formula	symmetry	functional	result	experiment
α-silver antimony sulfide	C2/c, #15	r2SCAN	stiffness coefficient c11 52.5 GPa; stiffness coefficient c12 21.8 GPa; stiffness coefficient c13 24.3 GPa; stiffness coefficient c22 25.1 GPa; stiffness coefficient c23 18.1 GPa; stiffness coefficient c33 48.1 GPa	-
CaPtIrO₆	P3̄1c, #163	r2SCAN shifted to the HSE06 gap	computed offset of the absorption onset above the band gap 0.27 eV; threshold energy for direct absorption of 10 per micrometer 1.80 eV; α at 589 nm (direct transitions only) 65 per μm; ideal solar cell efficiency for a 0.5 μm thick absorber with direct absorption only 23.6 %	-
Ta₂WSe₂S₄	P3m1, #156	r2SCAN+rVV10	sulfur 3p band centre (filled states only, Fermi level at zero) -3.36 eV	-
Rb2S3	Cmc21	HSE06	computed minimum vertical gap between the valence and conduction bands 2.45 eV; computed fundamental gap including spin–orbit effects 2.39 eV	-
VAl₁₄	P4₂/mnm, #136	r2SCAN	smallest aluminum–aluminum separation d_min 2.58 Å; minimum V–Al interatomic distance 2.62 Å	-
BaScSn	P4/nmm, #129	r2SCAN	shear elastic modulus 20.2 GPa; elastic modulus (E) 50.1 GPa; negative ratio of transverse to axial strain 0.24; D_calc 4.83 g/cm^3; bulk modulus under hydrostatic loading 31.9 GPa; universal anisotropy factor A_U 0.64	-
Nb₂S₃	C2/m, #12	r2SCAN	shear elastic modulus 54.7 GPa; elastic modulus (E) 137 GPa; negative ratio of transverse to axial strain 0.25; D_calc 5.19 g/cm^3; bulk modulus under hydrostatic loading 90.1 GPa; universal anisotropy factor A_U 1.1	Nb2S3 (phase not stated): density = 6 g/cm³ (x-ray)
Ca₂Pd₃Cu	R3̄m, #166	r2SCAN	stiffness coefficient c11 161 GPa; stiffness coefficient c12 71.3 GPa; stiffness coefficient c13 62.4 GPa; stiffness coefficient c33 166 GPa; stiffness coefficient c44 31.4 GPa; stiffness coefficient c14 6.9 GPa	-
Sr₄GaSb₄	P4₂/nmc, #137	r2SCAN+rVV10	ħω_p 1.84 eV; Fermi velocity v_F (rms) 3.04 ×10⁵ m/s; product of resistivity and mean free path 48.4 ×10⁻¹⁶ Ω m²; lowest plasma frequency ω_p 1.80 eV; highest plasma frequency ω_p in any direction 1.87 eV; figure of merit ρλ along the optimal transport axis 47.1 ×10⁻¹⁶ Ω m²	-
HgBiSb	I4mm	r2SCAN+rVV10	electronic DOS at the Fermi energy 0.36 per eV per atom	-
C8H4O6U	C2/c	r2SCAN+rVV10	shear elastic modulus 10.2 GPa; elastic modulus (E) 27.3 GPa; negative ratio of transverse to axial strain 0.34; D_calc 3.34 g/cm^3; bulk modulus under hydrostatic loading 22.3 GPa; universal anisotropy factor A_U 4.4	-
Tl₂Ni(H₂P₂O₇)₂·2H₂O	P1̄, #2	HSE06	computed minimum vertical gap between the valence and conduction bands 5.93 eV; computed fundamental gap including spin–orbit effects 5.64 eV	-
Y₃CuGa₁₂	P4/mmm, #123	r2SCAN	colour parameter L* 88; a* 0.00; CIELAB yellow-blue coordinate b* 1; chroma C* 1	-
Cu2MgV2O8	C2/m	r2SCAN+U	minimum V–O interatomic distance 1.66 Å; minimum Cu–O interatomic distance 1.96 Å; minimum Mg–O interatomic distance 2.08 Å	-
K2MnZr2Se6	C2/m	r2SCAN+rVV10	average on-site plus induced spin moment μ_s per Mn 5 μB	-
C24H34N4NiS4	P-1	r2SCAN+rVV10	formation energy from the elements -0.07 eV per atom	-
brownmillerite dicalcium aluminate	-	GW (G₀W₀@r2SCAN)	computed E_g 6.40 eV	-
Tl₂MnGeSe₄	I4̄2m, #121	r2SCAN+rVV10	6s-projected electron count per Tl site in the occupied bands 1.8; occupied Tl 6s band center relative to the valence band maximum -4.60 eV; 6p-projected electron count per Tl site in the occupied bands 1.1; 3d-projected electron count per Mn site in the occupied bands 5.3; occupied Mn 3d band center relative to the valence band maximum -2.81 eV; 4s-projected electron count per Ge site in the occupied bands 1.3	-
MnTa₂(P₂O₇)₃	P2₁/c, #14	r2SCAN+U	mean Bader atomic volume of manganese 9.7 Å3; mean Bader atomic volume of tantalum 8.9 Å3; mean Bader atomic volume of phosphorus 2.8 Å3; mean Bader atomic volume of oxygen 16.6 Å3	-
NaNi₂(SeO₄)₂(OH)·H₂O	Cm, #8	r2SCAN+U	net magnetization 0.00 μ_B/atom	-
double antiperovskite Na₆OSI₂	-	r2SCAN	E_hull 25 meV atom⁻¹; atomization energy per atom 2.85 eV per atom; D_calc 3.00 g/cm^3; ΔH_f (incl. SOC) -1.371 eV per atom	-
RhPt6Zn	P4/mmm	r2SCAN	average interband contribution to Im(ε) in the 800–2500 nm range 62	-
Y3MgPd2	P4/mmm	r2SCAN	mean atomic volume 23.6 Å³ per atom	-
BaLa4Co5O15	P-1	HSE06	magnitude of the largest Co magnetic moment within atomic spheres 3.00 μB; magnitude of the largest O magnetic moment within atomic spheres 0.14 μB	-
IrWTe₄	Cm, #8	r2SCAN+rVV10	hole effective mass at 12° from the a* axis 0.51 m₀; valence-band hole effective mass at an angle of 12° to c 0.89 m₀; hole mass along the b-axis 1.5 m₀	-
Mg₄Ga₃	P6₃/m, #176	r2SCAN	bare Drude plasma energy 5.96 eV; lowest unscreened intraband plasma energy over electric-field directions 5.82 eV; first (lowest) plasmon energy 12.76 eV; plasmonic FOM (−Re ε/Im ε) at 633 nm 1.8; solar absorptance α_s (opaque) 14 %; T_vis of a 10 nm film 13 %	-
La₃Co₄Zn₂	C2/m, #12	r2SCAN	stiffness coefficient c11 81.3 GPa; stiffness coefficient c12 47.1 GPa; stiffness coefficient c13 58.0 GPa; stiffness coefficient c22 113 GPa; stiffness coefficient c23 60.3 GPa; stiffness coefficient c33 124 GPa	-
RbAuPo₂	P4/mbm, #127	r2SCAN+rVV10	energy separation between the two highest valence bands 0.00 eV	-
Y₅SnTe₄	I4/m, #87	r2SCAN+rVV10	real part of the dielectric constant at a wavelength of 633 nm 6.0; imaginary relative permittivity (2nk) at 633 nm 7.2	-
La₃Pd₃Ga	C2/m, #12	r2SCAN	⟨q_Bader⟩(La) 1.38 e; ⟨q_Bader⟩(Pd) -1.32 e; ⟨q_Bader⟩(Ga) -0.18 e	-
Co₂Pt₃Zn	P4/mmm, #123	r2SCAN	d(log moment)/d(log volume) 0.28; bulk modulus under hydrostatic loading 215 GPa	-
SrLa₃Rh₈	R3m, #160	r2SCAN	hyperbolic spectral bandwidth Δ(ħω) 0.00 eV; average interband contribution to Im(ε) in the 800–2500 nm range 50	-